DFT results

The ligand transfer O* + CCl4 → O-CCl3* + Cl*, which hands Cl to a top Zn atom (originally bonded to 3 O) on bare wurtzite ZnO(10-10) (1.34 nm² cell) was studied in transition-state theory on r²SCAN+rVV10 (remark: not checked against measurements), where its log10 of the pseudo-first-order rate constant in s⁻¹ per free site, from the gas at 1 Torr and 150 °C equals 1.4, its log10 of the pseudo-first-order rate constant in s⁻¹ per free site, from the gas at 1 Torr and 250 °C equals 1.5, its log10 of the pseudo-first-order rate constant in s⁻¹ per free site, from the gas at 1 Torr and 350 °C equals 1.7, its log10 of the rate constant (s⁻¹) from the adsorbed state at 150 °C equals 3.4, its log10 of the rate constant (s⁻¹) from the adsorbed state at 250 °C equals 5.3 and its log10 of the rate constant (s⁻¹) from the adsorbed state at 350 °C equals 6.5.
The etch step (*Si)3SiCl + H2O(g) → (*Si)2SiCl(OH) + *SiH (H2O breaking the Si-Si back bond) on Si(111) surface with each topmost Si atom bonded to one H atom (supercell cross-section 1.15 nm²) was studied in transition-state theory on r²SCAN+rVV10 (remark: this method missed its lab check on barriers), where its common logarithm of the rate in s⁻¹ per empty site for crossing the barrier from the gas at 1 Torr and 25 °C equals -26.9, its common logarithm of the rate in s⁻¹ per empty site for crossing the barrier from the gas at 1 Torr and 250 °C equals -14.4, its common logarithm of the rate in s⁻¹ per empty site for crossing the barrier from the gas at 1 Torr and 600 °C equals -7.6 and its log10 of the rate constant in s⁻¹ for reaction from the adsorbed state at 25 °C equals -20.9.
Within transition-state theory on HSE06-D3(BJ)//r²SCAN+rVV10, the reaction N-H* + SiHCl3 → N-SiHCl2* + HCl (first ligand exchange) on β-Si3N4(0001), surface coverage 6.0 NH2 nm⁻² and 6.0 NH nm⁻² (periodic surface cell, 1.50 nm²) (remark: r2SCAN+rVV10 missed its lab check on barriers; a lower path may exist) is found to have a lg(r/s⁻¹) per free surface site, gas → TS, 1 Torr, 300 °C of 4.3 and a lg(r/s⁻¹) per free surface site, gas → TS, 1 Torr, 400 °C of 3.8.
Within transition-state theory on RPBE//r²SCAN+rVV10, the etch step (*Ge)(*GeH)2GeH + HF(g) → (*GeH)2GeHF + *GeH (HF breaking the Ge-Ge back bond) on Ge(110), with one H on each top Ge atom (1.36 nm² cell) (remark: r2SCAN+rVV10 missed its lab check on barriers) is found to have a common logarithm of the rate in s⁻¹ per empty site for crossing the barrier from the gas at 1 Torr and 25 °C of -26.5, a common logarithm of the rate in s⁻¹ per empty site for crossing the barrier from the gas at 1 Torr and 250 °C of -13.7 and a common logarithm of the rate in s⁻¹ per empty site for crossing the barrier from the gas at 1 Torr and 600 °C of -6.9.
The reaction SiHCl3(g) + H* → SiHCl2* + HCl(g) (exchange with a surface group; the two bonds swap partners) at a surface Ge atom next to Ge on H-covered Si(001)-2×1 (2.36 nm² cell) was studied in transition-state theory on ωB97M-V//r²SCAN+rVV10 (remark: not checked against measurements), where its lg(r/s⁻¹) per free surface site, gas → TS, 1 Torr, 400 °C equals -10.3, its lg(r/s⁻¹) per free surface site, gas → TS, 1 Torr, 600 °C equals -7.4, its lg(r/s⁻¹) per free surface site, gas → TS, 1 Torr, 800 °C equals -5.5, its lg(r/s⁻¹) per free surface site, gas → TS, 1 Torr, 1000 °C equals -4.2, its log10 of the rate constant in s⁻¹ from the adsorbed state at 400 °C equals -1.9 and its log10 of the rate constant in s⁻¹ from the adsorbed state at 600 °C equals 1.5.
Within transition-state theory on r²SCAN+rVV10, the reaction GeH4(g) → GeH3* + H* (dissociative adsorption) at the two atoms of one dimer (bare Si and bare Si) on clean Si(001)-2×1 with one Sb atom at the nearest top-layer site of the same type, not bonded to the site (periodic surface cell, 2.36 nm²) (remark: this method missed its lab check on barriers) is found to have a lg(r/s⁻¹) per free surface site, gas → TS, 1 Torr, 400 °C of 3.0, a lg(r/s⁻¹) per free surface site, gas → TS, 1 Torr, 600 °C of 3.0, a lg(r/s⁻¹) per free surface site, gas → TS, 1 Torr, 800 °C of 3.1, a lg(r/s⁻¹) per free surface site, gas → TS, 1 Torr, 1000 °C of 3.1, a log10 of the rate constant in s⁻¹ from the adsorbed state at 400 °C of 9.8 and a log10 of the rate constant in s⁻¹ from the adsorbed state at 600 °C of 10.3.
Within transition-state theory on HSE06-D3(BJ)//r²SCAN+rVV10, the reaction SiH3CH3(g) → SiH2CH3* + H* (dissociative adsorption) at the two atoms of one dimer (bare Si and bare Si) on clean (2×1)-reconstructed Si0.75Ge0.25(001) under −1.0% epitaxial strain, matched to Si (periodic surface cell, 2.36 nm²) (remark: r2SCAN+rVV10 missed its lab check on barriers; one random arrangement of the alloy) is found to have a lg(r/s⁻¹) per free surface site, gas → TS, 1 Torr, 400 °C of 3.9, a lg(r/s⁻¹) per free surface site, gas → TS, 1 Torr, 600 °C of 3.5, a lg(r/s⁻¹) per free surface site, gas → TS, 1 Torr, 800 °C of 3.3, a lg(r/s⁻¹) per free surface site, gas → TS, 1 Torr, 1000 °C of 3.2, a log10 of the rate constant in s⁻¹ from the adsorbed state at 400 °C of 9.1 and a log10 of the rate constant in s⁻¹ from the adsorbed state at 600 °C of 9.9.
Within transition-state theory on ωB97M-V//r²SCAN+rVV10, the reaction H2O(g) → OH* + H* (dissociative adsorption) at the two atoms of one dimer (bare As and bare As) on clean β2(2×4)-reconstructed GaAs(001) (top dimer, 2.55 nm² surface cell) (remark: r2SCAN+rVV10 missed its lab check on barriers) is found to have a lg(r/s⁻¹) per free surface site, gas → TS, 1 Torr, 400 °C of -15.1, a lg(r/s⁻¹) per free surface site, gas → TS, 1 Torr, 550 °C of -11.7, a lg(r/s⁻¹) per free surface site, gas → TS, 1 Torr, 700 °C of -9.3, a log10 of the rate constant in s⁻¹ from the adsorbed state at 400 °C of -10.7, a log10 of the rate constant in s⁻¹ from the adsorbed state at 550 °C of -6.3 and a log10 of the rate constant in s⁻¹ from the adsorbed state at 700 °C of -3.2.